Calculated properties

When CsPb in #142 is calculated with r²SCAN, the Pugh ratio (K/G) is 1.78, the speed of sound (longitudinal) is 1.80 km/s, the shear-wave speed c$_{s}$ is 1.02 km/s, the mean sound speed is 1.13 km/s, the T$_{D}$ is 92 K and the minimum lattice thermal conductivity κ$_{min}$ is 0.16 W/m·K.

We ran r²SCAN on Al$_{2}$AuSc$_{3}$ in #123 (remark: metallic, and in good metals electrons carry most of the heat) and found that its Pugh ratio (K/G) is 2.26, its speed of sound (longitudinal) is 5.11 km/s, its shear-wave speed c$_{s}$ is 2.69 km/s, its mean sound speed is 3.01 km/s, its T$_{D}$ is 334 K and its minimum lattice thermal conductivity κ$_{min}$ is 0.81 W/m·K.

When Ba$_{2}$GeS$_{2}$Te$_{2}$ in #11 is calculated with r2SCAN+rVV10, the Pugh ratio (K/G) is 1.96, the speed of sound (longitudinal) is 3.28 km/s, the shear-wave speed c$_{s}$ is 1.81 km/s, the mean sound speed is 2.02 km/s, the T$_{D}$ is 189 K and the minimum lattice thermal conductivity κ$_{min}$ is 0.38 W/m·K.

We ran r²SCAN on AlNNd$_{2}$O$_{3}$ in #107 and found that its Pugh ratio (K/G) is 1.63, its speed of sound (longitudinal) is 6.92 km/s, its shear-wave speed c$_{s}$ is 4.02 km/s, its mean sound speed is 4.46 km/s, its T$_{D}$ is 575 K and its minimum lattice thermal conductivity κ$_{min}$ is 1.6 W/m·K.

When K4Cd2SnGe in Amm2 is calculated with r²SCAN, the Pugh ratio (K/G) is 1.77, the speed of sound (longitudinal) is 2.92 km/s, the shear-wave speed c$_{s}$ is 1.66 km/s, the mean sound speed is 1.84 km/s, the T$_{D}$ is 167 K and the minimum lattice thermal conductivity κ$_{min}$ is 0.32 W/m·K.

When LaNbRu in #129 is calculated with r²SCAN (remark: metallic, and in good metals electrons carry most of the heat), the Pugh ratio (K/G) is 4.26, the speed of sound (longitudinal) is 3.93 km/s, the shear-wave speed c$_{s}$ is 1.66 km/s, the mean sound speed is 1.88 km/s, the T$_{D}$ is 196 K and the minimum lattice thermal conductivity κ$_{min}$ is 0.50 W/m·K.

We ran r²SCAN on defect chalcopyrite Al$_{2}$CdS$_{4}$ and found that its Pugh ratio (K/G) is 1.89, its speed of sound (longitudinal) is 4.94 km/s, its shear-wave speed c$_{s}$ is 2.75 km/s, its mean sound speed is 3.06 km/s, its T$_{D}$ is 322 K and its minimum lattice thermal conductivity κ$_{min}$ is 0.72 W/m·K.

We ran r2SCAN+rVV10 on C13H12AgN3S2 in P-1 and found that its Pugh ratio (K/G) is 2.92, its speed of sound (longitudinal) is 3.20 km/s, its shear-wave speed c$_{s}$ is 1.55 km/s, its mean sound speed is 1.75 km/s, its T$_{D}$ is 236 K and its minimum lattice thermal conductivity κ$_{min}$ is 0.73 W/m·K.

We ran r²SCAN on Al$_{4}$Ca$_{3}$Si$_{2}$ in #189 (remark: metallic, and in good metals electrons carry most of the heat) and found that its Pugh ratio (K/G) is 1.56, its speed of sound (longitudinal) is 6.79 km/s, its shear-wave speed c$_{s}$ is 3.99 km/s, its mean sound speed is 4.42 km/s, its T$_{D}$ is 478 K and its minimum lattice thermal conductivity κ$_{min}$ is 1.1 W/m·K.

We ran r²SCAN on alpha-Cu2P2O7 in C2/c and found that its Pugh ratio (K/G) is 1.91, its speed of sound (longitudinal) is 6.23 km/s, its shear-wave speed c$_{s}$ is 3.46 km/s, its mean sound speed is 3.85 km/s, its T$_{D}$ is 513 K and its minimum lattice thermal conductivity κ$_{min}$ is 1.5 W/m·K.

When BPt$_{3}$ in #182 is calculated with r²SCAN (remark: metallic, and in good metals electrons carry most of the heat), the Pugh ratio (K/G) is 7.41, the speed of sound (longitudinal) is 4.02 km/s, the shear-wave speed c$_{s}$ is 1.36 km/s, the mean sound speed is 1.55 km/s, the T$_{D}$ is 193 K and the minimum lattice thermal conductivity κ$_{min}$ is 0.66 W/m·K.

When Cu$_{2}$GeHgS$_{2}$Se$_{2}$ in #5 is calculated with r²SCAN, the Pugh ratio (K/G) is 2.61, the speed of sound (longitudinal) is 4.17 km/s, the shear-wave speed c$_{s}$ is 2.10 km/s, the mean sound speed is 2.36 km/s, the T$_{D}$ is 252 K and the minimum lattice thermal conductivity κ$_{min}$ is 0.60 W/m·K.